{"compound": "clean α-Al2O3(0001) surface", "system": "ordered monolayer of the amine C6H7N (R-NH2 → RNH2*, R = phenyl), 2.56 molecules/nm², 1 per cell", "method": "rev-vdW-DF2", "remark": "not checked against measurements", "energy of reaction per attached molecule starting from the unfunctionalised substrate and the gas (negative if downhill) [eV]": -1.86, "areal reaction energy ΔE/A (uncoated surface and gas as reference, ΔE < 0 favorable) [eV/nm²]": -4.8}
{"compound": "CCHC(C)CHCCHC* → CCHC(C)CHC* + CHC* on Ru(10-11)", "method": "harmonic transition-state theory on rev-vdW-DF2", "remark": "this method missed its lab check on barriers", "200 °C forward rate constant, log10(k/s⁻¹)": 4.0, "300 °C forward rate constant, log10(k/s⁻¹)": 5.7, "400 °C forward rate constant, log10(k/s⁻¹)": 6.9, "lg(k_rev/s⁻¹) at 300 °C, site-normalised, unit coverages": 3.2}
{"compound": "the gas-phase reaction HfCl3(NEt2) → HfHCl3 + EtN=CHMe", "method": "PBE0-D3(BJ)", "modulus of the imaginary harmonic frequency of the transition structure [cm^-1]": 229, "C-H distance of the breaking bond at the TS [Å]": 1.859, "Hf-N distance of the breaking bond at the TS [Å]": 2.259, "d(Hf-H) of the forming bond in the transition state [Å]": 1.881}
{"compound": "pair of neutral Cu and In atoms in vacuum", "system": "most stable electronic state found, plus sign indicates excess positive charge on the In side", "method": "scalar-relativistic r2SCAN", "dipole moment function μ(R) at R = 2.2 Å [D]": 0.43}
{"compound": "hydroxylated m-ZrO2(-111) with 4.5 bridging OH/nm²", "system": "reaction O-H* + Hf(NO3)4 → O-Hf(NO3)3* + HNO3, 1.33 nm² surface unit cell, gas-phase pressure of 10 Pa", "method": "transition-state theory on optB88-vdW//r2SCAN+rVV10", "remark": "r2SCAN+rVV10 missed its lab check on sticking probabilities; a higher saddle may lie on the way; a lower path may exist; includes a rearrangement of the surface; the adsorbed molecule has a nearly broken bond; the saddle may be that of another motion", "Arrhenius activation energy at 250 °C, relative to the adsorbed state [eV]": 1.59, "lg(k/s⁻¹) for the reaction starting from the adsorbed state, 250 °C": -2.1}
{"compound": "gaseous Al(MeCp)Me", "system": "name: methyl(methylcyclopentadienyl)aluminium", "method": "PBE0-D3(BJ)//ωB97X-D3(BJ)", "remark": "not checked against measurements", "vertical ionization energy [eV]": 6.04, "ionization energy (adiabatic) [eV]": 4.95, "vertical EA [eV]": 0.18, "adiabatic electron affinity (anion optimises to a rearranged structure) [eV]": 0.90, "vertical detachment energy (VDE) of the structurally rearranged anion [eV]": 1.82}
{"compound": "pair of neutral Co and Tc atoms in vacuum", "system": "lowest-energy electronic solution found", "method": "scalar-relativistic r2SCAN", "ε_HOMO(R = 0.6 Å) [eV]": -4.61, "ε_HOMO(R = 0.7 Å) [eV]": -4.31, "ε_HOMO(R = 0.8 Å) [eV]": -4.37, "ε_HOMO(R = 0.9 Å) [eV]": -4.46, "ε_HOMO(R = 1 Å) [eV]": -3.64, "ε_HOMO(R = 1.1 Å) [eV]": -3.57}
{"compound": "HfMoSi", "space_group": "Pnma", "system": "r²SCAN meta-GGA geometry, axes labelled c, a, b from longest to shortest", "method": "PBEsol + Boltzmann transport with a constant mean free path", "remark": "the same calculation in r2SCAN missed its lab check", "nH(295 K) from the magnitude of the mean Hall coefficient [×10²² cm⁻³]": 2.31, "Hall mobility at 295 K divided by the mean free path in nm [cm² V⁻¹ s⁻¹]": 1.32}
{"compound": "CH2CHCCH* dissociation to CHCHCCH* + H* at the (211) surface of iridium", "method": "rev-vdW-DF2", "remark": "this method missed its lab check", "activation barrier relative to the adsorbed reactant [eV]": 0.67, "apparent activation energy relative to the gas-phase reactant [eV]": -3.58}
{"compound": "bixbyite In2O3", "space_group": "Ia-3", "system": "potassium interstitial (K_i)", "method": "HSE06 + a hydrogenic model with r2SCAN's band mass", "remark": "a lower state may be missing; the host's gap may be too narrow; this method missed its lab check", "(1+/0) CTL above the VBM [eV]": 2.58, "donor ionization energy (1+/0) [eV]": 0.03}
{"compound": "thermal ALD of IrSi on Si-terminated IrSi(011) (axes b < a < c) from Ir(acac)3, then SiH4, then H2", "system": "doses: 10 Pa for 2 s then 100 Pa for 10 s then 100 Pa for 10 s, with 5 s purges, acac: acetylacetonate", "method": "a mean-field microkinetic model on r2SCAN+rVV10//rev-vdW-DF2 (worse than guessing on published processes)", "remark": "this model missed its lab check; growth from the precursor alone may be false; the model has no sink for the precursor's carbon, so any that stays limits growth; no growth of IrSi, with solid SiO2 favoured; that may be false, as this functional puts deposition too far uphill; not yet steady", "net GPC (Ir, 100 °C) [atoms/nm²]": 0.00, "net GPC (Si, 100 °C) [atoms/nm²]": 0.00, "net GPC (Ir, 200 °C) [atoms/nm²]": 0.020, "net GPC (Si, 200 °C) [atoms/nm²]": 0.033}
{"compound": "tetragonal HfO2 in P42/nmc with Si at 6.25% of the cation sites and uncompensated O vacancies at 3.12% of the O sites", "system": "fully relaxed, single Hf30Si2O62 SQS", "method": "HSE06 hybrid DFT", "remark": "not checked against measurements; the tetragonal cell is distorted, and is tetragonal only on average; the cell is held, and may deform if free", "tr(ε∞)/3": 4.68}
{"compound": "amorphous Si3N4 with 4.3 NH2 and 4.3 NH per nm², carrying the product of Ru(chd)(CO)3 → Ru(chd)(CO)2* + CO", "system": "reaction Ru(chd)(CO)2* + H2 → Ru(chd)(CO)(H2)* + CO (with the co-reactant's H-H bond parted), lateral cell area: 1.16 nm²", "method": "r2SCAN+rVV10", "remark": "its edge-sharing tetrahedra may be unusually reactive; one patch of a glass that a learned potential made; the slab has a lower form", "d(Ru–H) of the new bond in the product [Å]": 1.57}
{"compound": "otherwise Br-covered Si(001)-2×1", "system": "reaction AsH3(g) → AsH2* + H* (dissociative adsorption) at the two atoms of one dimer (bare Si and bare Si), 2.36 nm² cell", "method": "transition-state theory on HSE06-D3(BJ)//r2SCAN+rVV10", "remark": "r2SCAN+rVV10 missed its lab check on barriers", "log10 of the rate coefficient in s⁻¹ for crossing the barrier out of the adsorbed state at 400 °C": 8.9, "log10 of the rate coefficient in s⁻¹ for crossing the barrier out of the adsorbed state at 600 °C": 9.7, "log10 of the rate coefficient in s⁻¹ for crossing the barrier out of the adsorbed state at 800 °C": 10.3, "log10 of the rate coefficient in s⁻¹ for crossing the barrier out of the adsorbed state at 1000 °C": 10.7}
{"compound": "reaction Rh(cod)(Cp)* → Rh(Cp)* + cod* on Rh(111) precovered with 5.7 NH per nm²", "system": "1.57 nm² cell, cod: 1,5-cyclooctadiene", "method": "optB88-vdW//rev-vdW-DF2", "remark": "the same calculation in rev-vdW-DF2 missed its lab check on clean surfaces' barriers; DFT didn't follow the whole path", "activation barrier relative to the adsorbed reactant [eV]": 2.20, "apparent activation energy relative to the gas-phase reactant [eV]": 0.95}
{"compound": "Si(NH2)3–N(CH3)2 + H3O⁺(aq) (Si–N acid hydrolysis, SiCN cluster model)", "system": "3 additional explicit H₂O, etchant at 1 mol L⁻¹, associative reaction path", "method": "ωB97M-V/SMD//B3LYP-D4", "remark": "this method missed its lab check; probably overstates the barrier, as another protonated group would leave first; ωB97M-V's Si-N barriers are far below those from measured etch rates", "electronic part (gas phase) of the Gibbs activation barrier at 25 °C [kJ mol⁻¹]": 62.0, "ΔΔG‡_solv (continuum model, 25 °C) [kJ mol⁻¹]": -10.0, "ZPE contribution to ΔG‡ at 25 °C [kJ mol⁻¹]": -10.4, "thermal enthalpy contribution to the Gibbs free energy of activation at 25 °C [kJ mol⁻¹]": 1.9, "entropic component of the activation free energy (−TΔS, 25 °C) [kJ mol⁻¹]": -6.3}
{"compound": "amorphous InGaZnO4 quenched at 270 K/ps", "system": "O atom (neighbours Ga at 1.84 Å (which has 3 O), Ga at 1.89 Å (4 O), In at 2.19 Å (5 O); 2.79 Å from the defect) at an O vacancy (charge +1; the missing O was bonded to 1 In, 1 Ga and 2 Zn; nearest metals Ga at 1.8 Å, In at 2.1 Å, Zn at 2.3 Å, Zn at 2.5 Å and In at 3.6 Å)", "method": "HSE06 on r2SCAN geometries", "remark": "a learned potential made the glass; this form is never the stable one in HSE06", "local s spin magnetization inside the PAW sphere [electrons]": 0.007, "p-orbital spin population in the atom's PAW sphere [electrons]": 0.040}
{"compound": "HCHO adsorbed on CoSi(100) exposing both Co and Si atoms", "method": "detailed balance with unit sticking on rev-vdW-DF2", "remark": "this method missed its lab check on binding energies", "log10 of the desorption rate constant in s⁻¹ at 200 °C": 2.1, "log10 of the desorption rate constant in s⁻¹ at 300 °C": 4.7, "log10 of the desorption rate constant in s⁻¹ at 400 °C": 6.4}
{"compound": "gaseous ZrI2", "system": "name: zirconium diiodide", "method": "ωB97M-V//ωB97X-D3(BJ)", "vertical ionization energy [eV]": 7.30}
{"compound": "gaseous Zn(OH)(Me-amd)", "system": "name: (N,N'-dimethylacetamidinato)(hydroxo)zinc", "method": "ωB97X-D3(BJ)", "zero-point energy [eV]": 3.936}
{"compound": "amorphous indium gallium zinc oxide with an atomic ratio of In:Ga:Zn = 2:3:1", "system": "O atom (bonded to 3 In at 2.08 to 2.18 Å), defect-free quenched configuration #1", "method": "r2SCAN with semicore states", "remark": "such values missed their lab check; a learned potential made the glass", "oxygen-17 quadrupolar coupling C_Q [MHz]": -4.39}
{"compound": "clean Mo(110) surface", "system": "reaction iPrOH → OiPr* + H* (by O-H scission; iPrOH = isopropanol), lateral cell area: 1.12 nm²", "method": "RPBE//r2SCAN+rVV10", "remark": "not checked against measurements", "E(adsorbed products) − E(separated reactants) [eV]": -1.40}
{"compound": "protolytic equilibrium [Rh(OH)3(H2O)3] ⇌ [Rh(OH)4(H2O)2]⁻ + H⁺ in aqueous medium", "method": "ωB97M-V/SMD//B3LYP-D4 with no outer waters and a literature proton hydration energy", "remark": "this method missed its lab check; the method's mean absolute error on like measurements is 4.1 log units", "−log Ka at 25 °C": 9.8, "ΔrG⦵(25 °C) [kJ mol⁻¹]": 55.7}
{"compound": "the gas-phase reaction Ti(nPr)(NMe2)3 → TiH(NMe2)3 + propene", "method": "PBE0-D3(BJ)", "remark": "not checked against measurements", "ΔH(298 K) of reaction [kJ mol⁻¹]": 121.3, "reaction entropy change at 298 K, 1 bar [J/(mol K)]": 172}